the RPA on the bulk modulus (on r2SCAN's orbitals) run on ilmenite-type MgSnO3 (R-3) finished: bulk modulus by the RPA = 167 GPa
the RPA on the bulk modulus (on r2SCAN's orbitals) run on YHf3N4 (P63/mmc) finished: bulk modulus by the RPA = 252 GPa
the RPA on the bulk modulus (on r2SCAN's orbitals) run on Hf5Ga2C3 (R-3m) finished: bulk modulus by the RPA = 166 GPa
the RPA on the bulk modulus (on r2SCAN's orbitals) run on ZrGe2 (Cmcm) finished: bulk modulus by the RPA = 120.1 GPa
the RPA on the bulk modulus (on r2SCAN's orbitals) run on B2 RuSi finished: bulk modulus by the RPA = 266 GPa
the RPA on the bulk modulus (on r2SCAN's orbitals) run on Ta5Ge3 (I4/mcm) finished: bulk modulus by the RPA = 214 GPa
the RPA on the bulk modulus (on r2SCAN's orbitals) run on Zr4TaAl3 (I4/mcm) finished: bulk modulus by the RPA = 120.5 GPa
the RPA on the bulk modulus (on r2SCAN's orbitals) run on TiSnO4 (Cmmm) finished: bulk modulus by the RPA = 216 GPa
the RPA on the bulk modulus (on r2SCAN's orbitals) run on Sc4AuAl3 (P4/mmm) finished: bulk modulus by the RPA = 86.3 GPa
the RPA on the bulk modulus (on r2SCAN's orbitals) run on Y3GaN2 (P63/mmc) finished: bulk modulus by the RPA = 119.1 GPa
the RPA on the bulk modulus (on r2SCAN's orbitals) run on anti-CdI2-type Ti2O finished: bulk modulus by the RPA = 189 GPa
the RPA on the bulk modulus (on r2SCAN's orbitals) run on Mg2Sn2AsP3 (C2) finished: bulk modulus by the RPA = 65.1 GPa
the RPA on the bulk modulus (on r2SCAN's orbitals) run on Y3GaTe2 (Immm) finished: bulk modulus by the RPA = 64 GPa
the RPA on the bulk modulus (on r2SCAN's orbitals) run on SrCoGe3 (I4mm) finished: bulk modulus by the RPA = 85.9 GPa
the RPA on the bulk modulus (on r2SCAN's orbitals) run on LaPt6B2 (P6/mmm) finished: bulk modulus by the RPA = 192 GPa
the RPA on the bulk modulus (on r2SCAN's orbitals) run on CuScSeS (P3m1) finished: bulk modulus by the RPA = 81.5 GPa